transition-state theory on RPBE//r2SCAN+rVV10 predicts that the etch step (*Si)(*SiH)SiF2 + HCl(g) → (*Si)SiClF2 + *SiH2 (HCl breaking the Si-Si chain bond; once the site has reacted with 1 HF) on Si(110) surface with each topmost Si atom bonded to one H atom (1.25 nm² surface cell) (remark: r2SCAN+rVV10 missed its lab check on barriers) has a log10(r/s⁻¹) for barrier crossing per vacant site from the gas at 1 Torr and 25 °C of -21.6, a log10(r/s⁻¹) for barrier crossing per vacant site from the gas at 1 Torr and 250 °C of -11.1 and a log10(r/s⁻¹) for barrier crossing per vacant site from the gas at 1 Torr and 600 °C of -5.4.
transition-state theory on RPBE//r2SCAN+rVV10 gives the etch step (*O)3SiF + Cl2(g) → (*O)2SiClF + *OCl (Cl2 breaking the Si-O back bond) on amorphous SiO<sub>2</sub> with a surface OH density of 4.1 nm⁻² (at the silicon atom that originally has one 1.58 Å Si-F bond and 1.60, 1.61 and 1.63 Å Si-O bonds, losing the 1.63 Å bond, 1.45 nm² per cell) (remark: r2SCAN+rVV10 missed its lab check on barriers; a lower path may exist; one patch of a glass that a learned potential made; one site of one small amorphous model; the reference surface relaxed to a lower form; the surface is metastable, as it has a lower form) a log10(r/s⁻¹) for barrier crossing per vacant site from the gas at 1 Torr and 25 °C of -51.1, a log10(r/s⁻¹) for barrier crossing per vacant site from the gas at 1 Torr and 250 °C of -28.0 and a log10(r/s⁻¹) for barrier crossing per vacant site from the gas at 1 Torr and 600 °C of -15.7.
transition-state theory on r2SCAN+rVV10 predicts that the reaction GeH4(g) → GeH3* + H* (dissociative adsorption) at the two atoms of one dimer (bare Si and bare Si) on clean Si(001)-(2×1) with one Ge substituted at the closest like top-layer site that is not bonded to the reaction site (2.36 nm² surface cell) (remark: this method missed its lab check on barriers) has a log10(rate/s⁻¹) per free site from the gas at 1 Torr, 400 °C of 3.2, a log10(rate/s⁻¹) per free site from the gas at 1 Torr, 600 °C of 3.2, a log10(rate/s⁻¹) per free site from the gas at 1 Torr, 800 °C of 3.2, a log10(rate/s⁻¹) per free site from the gas at 1 Torr, 1000 °C of 3.3, a log10 of the rate constant in s⁻¹ from the adsorbed state at 400 °C of 9.3 and a log10 of the rate constant in s⁻¹ from the adsorbed state at 600 °C of 10.0.